Simulation summary

beta-K₂SO₄ by r²SCAN -> Frohlich coupling strength for holes 13.0
SrTiF₆ (R-3, No. 148) by r²SCAN -> Frohlich coupling strength for holes 20.3
Sr₃Bi₂Se₆ (R-3m, No. 166) by r2SCAN+rVV10 and r2SCAN -> Frohlich coupling strength for holes 2.17, stabilisation energy of the hole polaron 41 meV, polaron-renormalized hole effective mass 1.3 m_e
qatranaite (CaZn₂(OH)₆·2H₂O) by r²SCAN -> Frohlich coupling strength for holes 7.60
K2NaInAs2 (Ibam) by r2SCAN+rVV10 and r2SCAN -> Frohlich coupling strength for holes 1.84, stabilisation energy of the hole polaron 40 meV
C₁₀H₁₄CdN₄O₄ (P-1, No. 2) by r2SCAN+rVV10 and r2SCAN -> Frohlich coupling strength for holes 10.4
Cs₄KLiGa₂F₁₂ (R-3m, No. 166) by r²SCAN -> Frohlich coupling strength for holes 34.8
Ba₃BPS₇ (Pnma, No. 62) by r2SCAN+rVV10 and r2SCAN -> Frohlich coupling strength for holes 4.02, stabilisation energy of the hole polaron 98 meV
Ba₅In₄Te₄S₇ (Imm2, No. 44) by r2SCAN+rVV10 and r2SCAN -> Frohlich coupling strength for holes 2.78, stabilisation energy of the hole polaron 64 meV
Cs₃Al₂F₉ (P6₃/mmc, No. 194) by r²SCAN -> Frohlich coupling strength for holes 20.5
Sr₃Sc₂O₅Se (P4/mmm, No. 123) by r²SCAN -> Frohlich coupling strength for holes 8.40